Computed values

r²SCAN gives AgF4In in P21/c a rms displacement along one axis at 0 K (Ag) of 0.057 Å, a rms displacement along one axis at 0 K (In) of 0.039 Å and a rms displacement along one axis at 0 K (F) of 0.072 Å.
r²SCAN predicts that CdCuGaS3 in Cm (evaluated at temperature T = 300 K) has a frequency below which heat is carried in 100 nm grains (50%) of 48 cm-1 and a frequency below which heat is carried in 100 nm grains (90%) of 111 cm-1.